crystal	symmetry	system	theory	remark	result
Ge4 Pd1	#68	-	r2SCAN	-	volume 17.8 Å³/atom
Br4 Hg1 Li2	#42	-	HSE06	-	calculated band gap 3.78 eV
Zn2Hg2SSe3	P-421m	-	HSE06	doubtful: two programs disagree under PBEsol	refractive index at 589 nm 2.735
As1 Ba2 O6 Ta1	#225	-	revM11	-	calculated smallest direct gap 8.566 eV; median energy of the optical transitions 13.82 eV
Fe4MnCoPt4Ni2	P4mm	-	PBEsol+DMFT	-	calculated band gap 0.00 eV
Hf2 O8 Sr2 Zr1	#12	with the lattice vectors of Ba₂Hf₂ZrO₈	r2SCAN	-	electron effective mass 1.34 m_e
Ge5 Se6	#166	with the lattice vectors of Sn₅Se₆	r2SCAN+rVV10	-	mean distance to the nearest neighbour 2.703 Å; mean distance from the Ge site to its 6 nearest neighbours 2.837 Å
MoSe2	P42/mnm	-	LDA	-	density of states within about 0.2 eV of the Fermi level 0.751 states/eV per atom
CdZn3S3Se	Cm	-	N12	-	formation energy -0.66 eV/atom
double perovskite barium zinc tungstate	-	-	MACE-MPA-0 (machine-learned potential)	-	longitudinal speed of sound in a polycrystal 4.876 km/s; transverse speed of sound in a polycrystal 2.492 km/s; elastic Debye temperature 344.2 K
TaS₂ (tantalum(IV) sulfide)	#136	-	HSE06	-	calculated band gap 0.00 eV
Ag1 Cd1 P1 S4	#82	-	LDA	-	electron effective mass 0.25 m_e
Na2 Nb1 S4 V1	#187	-	SevenNet-0 (machine-learned potential)	-	lowest optical phonon at the zone centre (negative if imaginary) 48.61 cm⁻¹
TiNiGe half-Heusler	-	-	LDA	-	bulk modulus 176 GPa
Ba2 Mn1 Nb1 O6	#225	FM spin arrangement	r2SCAN	-	formation energy -2.99 eV/atom
PdNi2	C2/m	-	r2SCAN	-	magnetic moment 0.62 μB/atom
Sc2TiAs3	I4/mmm	-	PBEsol+DMFT	-	largest lasting moment of a d shell in the paramagnet 0.224 μB; largest instantaneous moment of a d shell 1.593 μB; mass enhancement of the quasiparticles 1.169
Ba1 K1 Sb1	#216	-	RPA@r2SCAN	-	formation energy -0.91 eV/atom
Cu4SnSb	P4mm	-	HSE06	-	density of states within about 0.2 eV of the Fermi level 0.259 states/eV per atom; shear modulus (Hill average) 35.08 GPa; Young's modulus (Hill average) 93.27 GPa; elastic constant C11 129.4 GPa; elastic constant C12 59.94 GPa; elastic constant C13 70.63 GPa
Cd1 S1 Se2 Zn2	#44	-	r2SCAN	-	lattice constant a 4.049 Å; lattice constant b 12.10 Å; lattice constant c 5.768 Å; density 5.090 g/cm³; mean distance to the nearest neighbour 2.410 Å
Ru2 Si1	#189	-	PBEsol	-	reflectance at 589 nm 64.43 %; refractive index at 589 nm 2.778; refractive index at 193 nm 1.795
Co1 Ni2 Ru5	#139	under 8 GPa	OFR2	-	density of states within about 0.2 eV of the Fermi level 1.067 states/eV per atom; spin polarisation near the Fermi level 1.27 %; largest spin moment on one atom 1.260 μB
Ba1 Ni1 P2 V1	#119	-	MACE-MPA-0 (machine-learned potential)	without LO-TO splitting	highest zone-center phonon 301 cm-1
Ca₃Bi₂ (calcium bismuthide)	#167	-	MACE-MPA-0 (machine-learned potential)	-	volume 38.5 Å³/atom